Simulation summary

Crystal; System; Method; Remark; Result
parallel bilayer of MoS2 with its upper layer shifted 5/12 of the cell's long diagonal from AbA AbA stacking; at -1% biaxial strain, sites lettered from the bottom, anions in capitals, AbA BcB is at 1/3; r²SCAN+rVV10; not checked against measurements; "energy relative to AbA BcB stacking 7.93 meV per unit cell; interlayer spacing between the facing atomic planes 3.184 Å; electrostatic potential step (vacuum above minus below) -32.9 mV"
parallel bilayer of H-MoTe2 in AbA AbA stacking; in-plane lattice strained -4% along both axes, site letters run upward, cations lowercase and anions uppercase; HSE06-D3(BJ) on r²SCAN+rVV10 geometries; "not checked against measurements; sensitive to the layer spacing, which this method didn't relax"; energy relative to AbA BcB stacking 158.68 meV per unit cell